transition-state theory on rev-vdW-DF2//r2SCAN+rVV10 gives the reaction WF6 → WF5* + F* (opening one of the surface's Si-O bonds) on amorphous SiO2 with 4.1 OH per nm² (1.45 nm² cell, gas at 10 Pa) (remark: this method missed its lab check on sticking probabilities; one patch of a glass that a learned potential made; the slab has a lower form; with estimated vibrations) a log10 of the rate constant of the reaction from the adsorbed state in s⁻¹ (250 °C) of 2.0.

transition-state theory on optB88-vdW//r2SCAN+rVV10 predicts that the reaction Ru(tmm)(CO)3 → Ru(tmm)(CO)2* + CO (Ru(tmm)(CO)3 = tricarbonyl(trimethylenemethane)ruthenium) at a full inhibitor layer of butanoic acid (bound by nPrCOOH + NH2* → C4H7O2* + NH3; 4.3 per nm²) on amorphous Si₃N₄ surface with 4.3 NH₂ nm⁻² and 4.3 NH nm⁻² (in-plane cell area 1.16 nm², pressure of the gas 10 Pa) (remark: not checked against measurements; from a constrained structure, not a true saddle; its edge-sharing tetrahedra may be unusually reactive; one patch of a glass that a learned potential made; the slab has a lower form; with estimated vibrations) has a log10 of the rate constant of the reaction from the adsorbed state in s⁻¹ (250 °C) of -20.7.

transition-state theory on HSE06-D3(BJ)//r2SCAN+rVV10 predicts that the reaction O-[C3H9Si]* + GaMe3 → O-GaMe2* + [C3H9Si]Me (GaMe3 = trimethylgallium) at a full inhibitor layer of (dimethylamino)trimethylsilane (bound by SiMe3(NMe2) + H* → SiC3H9* + C2H7N; 2.7 per nm²), less one molecule per cell, on amorphous Al₂O₃ surface with an OH density of 7.2 nm⁻² (in-plane cell area 1.11 nm², pressure of the gas 10 Pa) (remark: not checked against measurements; an unconfirmed saddle; one patch of a glass that a learned potential made; the slab has a lower form; with estimated vibrations) has a log10 of the rate constant of the reaction from the adsorbed state in s⁻¹ (250 °C) of -9.4.

transition-state theory on optB88-vdW//r2SCAN+rVV10 predicts that the reaction SiH3(NiPr2) → SiH3* + NiPr2* (SiH3(NiPr2) = (diisopropylamino)silane) on W(110) (clean surface) (in-plane cell area 1.13 nm², pressure of the gas 10 Pa) (remark: r2SCAN+rVV10 missed its lab check on sticking probabilities; with estimated vibrations) has a log10 of the rate constant of the reaction from the adsorbed state in s⁻¹ (250 °C) of 7.3.

transition-state theory on rev-vdW-DF2//r2SCAN+rVV10 predicts that the reaction [C4H7O2]* + HfCp(NMe2)3 → NMe2* + [C4H7O2]Hf(C5H5)(NMe2)2* (HfCp(NMe2)3 = (cyclopentadienyl)tris(dimethylamido)hafnium) at a full inhibitor layer of butanoic acid (bound by nPrCOOH + OH* → C4H7O2* + H2O; 5.0 per nm²), less one molecule per cell, on amorphous HfO2 with 6.7 OH per nm² (1.19 nm² cell, gas at 10 Pa) (remark: not checked against measurements; from a constrained structure, not a true saddle; one patch of a glass that a learned potential made; with estimated vibrations) has a log10 of the rate constant of the reaction from the adsorbed state in s⁻¹ (250 °C) of -31.3.

transition-state theory on rev-vdW-DF2//r2SCAN+rVV10 predicts that the reaction Ru(EtCp)(NC4H4) → Ru(EtCp)* + NC4H4* (Ru(EtCp)(NC4H4) = (ethylcyclopentadienyl)(pyrrolyl)ruthenium) on Ru(0001) (clean surface) (in-plane cell area 1.01 nm², pressure of the gas 10 Pa) (remark: this method missed its lab check on sticking probabilities; a higher saddle may lie on the way; crowded by its periodic images; the adsorbed molecule has a nearly broken bond) has a log10 of the rate constant of the reaction from the adsorbed state in s⁻¹ (250 °C) of 6.2.